Simulation summary

crystal; case; functional; remark; result
adsorbed NH3 on the (110) surface of tungsten; surface cell area 1.14 nm²; rev-vdW-DF2; -; "adsorption energy per adsorbate averaged over the adlayer, 0.9 per square nanometre, negative if bound -1.21 eV; adsorption energy per adsorbate averaged over the adlayer, 3.5 per square nanometre, negative if bound -1.06 eV; adsorption energy per adsorbate averaged over the adlayer, 5.3 per square nanometre, negative if bound -0.89 eV; adsorption energy per adsorbate averaged over the adlayer, 7.0 per square nanometre, negative if bound -0.76 eV"
overlayer of NO on the Si-terminated hexagonal MoSi2(10-11) surface; surface cell area 1.07 nm²; optB88-vdW//rev-vdW-DF2; not checked against measurements; "adsorption energy per adsorbate averaged over the adlayer, 1.9 per square nanometre, negative if bound -2.50 eV; adsorption energy per adsorbate averaged over the adlayer, 2.8 per square nanometre, negative if bound -2.43 eV"
NH3 adlayer on the Co/Si-terminated CoSi2(110) surface; surface cell area 1.21 nm²; r²SCAN+rVV10//rev-vdW-DF2; "not checked against measurements; at best metastable in rev-vdW-DF2; the program warned about an electronic state"; adsorption energy per adsorbate averaged over the adlayer, 6.6 per square nanometre, negative if bound -0.51 eV
an adlayer of chd on Ru/Si-terminated CsCl-type RuSi(110); 1.7 nm² cell, chd: 1,3-cyclohexadiene; r²SCAN+rVV10//rev-vdW-DF2; "not checked against measurements; a forced packing, past saturation"; adsorption energy per adsorbate averaged over the adlayer, 2.9 per square nanometre, negative if bound -0.89 eV
adsorbed CO on the (211) surface of rhodium; surface cell area 1.07 nm²; optB88-vdW//rev-vdW-DF2; a forced packing, past saturation; adsorption energy per adsorbate averaged over the adlayer, 16.9 per square nanometre, negative if bound -1.21 eV
atomic zinc overlayer on the nickel (111) surface; surface cell area 0.85 nm²; optB88-vdW//rev-vdW-DF2; "not checked against measurements; lies above a mixture of thinner and denser layers in rev-vdW-DF2"; "adsorption energy per adsorbate averaged over the adlayer, 4.7 per square nanometre, negative if bound -1.51 eV; adsorption energy per adsorbate averaged over the adlayer, 7.1 per square nanometre, negative if bound -1.58 eV; adsorption energy per adsorbate averaged over the adlayer, 9.4 per square nanometre, negative if bound -1.59 eV"
adsorbed CO on the (111) surface of molybdenum; surface cell area 1.2 nm²; RPBE//rev-vdW-DF2; -; "adsorption energy per adsorbate averaged over the adlayer, 0.8 per square nanometre, negative if bound -1.43 eV; adsorption energy per adsorbate averaged over the adlayer, 3.3 per square nanometre, negative if bound -1.56 eV; adsorption energy per adsorbate averaged over the adlayer, 5.8 per square nanometre, negative if bound -1.58 eV; adsorption energy per adsorbate averaged over the adlayer, 7.5 per square nanometre, negative if bound -1.50 eV; adsorption energy per adsorbate averaged over the adlayer, 9.2 per square nanometre, negative if bound -1.38 eV; adsorption energy per adsorbate averaged over the adlayer, 11.6 per square nanometre, negative if bound -1.15 eV"
θ-CuAl2(001) slab with Al termination and a CO adsorbate layer; surface cell area 1.46 nm²; RPBE//rev-vdW-DF2; not checked against measurements; adsorption energy per adsorbate averaged over the adlayer, 0.7 per square nanometre, negative if bound -0.22 eV
adsorbed AlF on the (111) surface of iridium; surface cell area 1.03 nm²; optB88-vdW//rev-vdW-DF2; not checked against measurements; "adsorption energy per adsorbate averaged over the adlayer, 1.0 per square nanometre, negative if bound -3.34 eV; adsorption energy per adsorbate averaged over the adlayer, 3.9 per square nanometre, negative if bound -3.60 eV; adsorption energy per adsorbate averaged over the adlayer, 7.8 per square nanometre, negative if bound -3.55 eV; adsorption energy per adsorbate averaged over the adlayer, 11.6 per square nanometre, negative if bound -3.37 eV; adsorption energy per adsorbate averaged over the adlayer, 12.6 per square nanometre, negative if bound -3.23 eV; adsorption energy per adsorbate averaged over the adlayer, 13.6 per square nanometre, negative if bound -3.13 eV"
layer of NH3 adsorbed on the nitrogen-terminated (10-11) face of epsilon-TaN; surface cell area 1.12 nm²; r²SCAN+rVV10//rev-vdW-DF2; "not checked against measurements; the program warned about an electronic state"; adsorption energy per adsorbate averaged over the adlayer, 7.1 per square nanometre, negative if bound -0.92 eV
Ru(10-15) carrying a 1,3-cyclohexadiene adlayer; 1.69 nm² cell, chd: 1,3-cyclohexadiene; optB88-vdW//rev-vdW-DF2; "not checked against measurements; a forced packing, past saturation"; adsorption energy per adsorbate averaged over the adlayer, 3.5 per square nanometre, negative if bound -1.63 eV
NO-covered Si-terminated tetragonal WSi2(112); surface cell area 1.24 nm²; RPBE//rev-vdW-DF2; "not checked against measurements; the surface itself rearranges"; "adsorption energy per adsorbate averaged over the adlayer, 3.2 per square nanometre, negative if bound -2.04 eV; adsorption energy per adsorbate averaged over the adlayer, 4.8 per square nanometre, negative if bound -2.02 eV"